Task: estimate the HISS result for a Ge dangling bond (backed by two Si and one Ge) with N in place of the Ge near the interface of SiO2 on relaxed Si0.25Ge0.75(001) (1.4 Å into the Si0.25Ge0.75 from interface 1) (remark: one site in one model; not checked against measurements).
Answer: passivation reaction energy (negative if exothermic) exchanging atoms with N2 molecules and Ge (Fermi level at mid-gap of Si0.25Ge0.75) -0.40 eV